First-principles data

When Sb4SeTe5 in P1 is calculated with r2SCAN+D3(BJ), the a-axis lattice constant is 4.238 Å, the lattice constant b is 7.338 Å, the lattice constant c is 10.51 Å, the D_calc is 6.289 g/cm^3, the mean nearest-neighbour distance is 2.954 Å and the d_min(Se–first shell) is 2.760 Å.

We ran DFT (PBE) on LaYCo4P4 in #12 ((001)-plane biaxial strain: +2%) and found that its a-axis lattice constant is 10.63 Å, its lattice constant b is 3.978 Å, its lattice constant c is 7.741 Å, its D_calc is 6.432 g/cm^3, its mean nearest-neighbour distance is 2.399 Å and its d_min(Co–first shell) is 2.210 Å.

We ran DFT (PBEsol) on Ca5As3H in #193 and found that its a-axis lattice constant is 8.391 Å, its lattice constant c is 6.537 Å, its D_calc is 3.550 g/cm^3, its mean nearest-neighbour distance is 2.812 Å, its d_min(Ca–first shell) is 2.639 Å and its maximum first-shell bond length around calcium is 3.612 Å.

When Ga2SbAs in #156 (P3m1-ordered, unlike-pair fraction 50%) is calculated with DFT (PBEsol), the a-axis lattice constant is 4.154 Å, the lattice constant c is 13.70 Å, the D_calc is 5.453 g/cm^3 and the mean nearest-neighbour distance is 2.507 Å.